Simulation summary

| Compound | Space group | Case | Theory | Remark | Result | lab value |
|---|---|---|---|---|---|---|
| bromellite (beryllium oxide) | - | (10-10)-plane biaxial strain: -1% | HSE06 | - | calculated smallest direct gap 9.740 eV | unstrained BeO (P63mc): band gap = 10.4 eV |
| sulfur dioxide | #41 | at p = 3 GPa | PBE0-1/3 | - | calculated smallest direct gap 6.480 eV | - |
| Ga4PAs2Sb | I-4 | -1% uniaxial strain along [110] | GFN1-xTB (tight binding) | - | lowest optical phonon at the zone centre (negative if imaginary) 54.55 cm⁻¹ | - |
| ordered RhCd0.5Hg1.5 | #65 | - | PET-OMat-S (machine-learned potential) | without LO-TO splitting | top optical phonon 154 cm-1 | - |
| cubic perovskite cesium calcium bromide | #221 | [001] axis strained uniaxially by +1% | PBE0 | - | calculated smallest direct gap 6.667 eV | - |
| CrFe2Rh | #139 | - | PBEsol | doubtful | net moment 0.60 μB/atom | - |
| Mg2YAs2 | P-3m1 | - | LDA | - | density of states within about 0.2 eV of the Fermi level 0.327 states/eV per atom | - |
| SrBa2PbTeSe3 | #6 | - | vdW-DF3-opt1 | - | mean electron mass 0.41 m_e | - |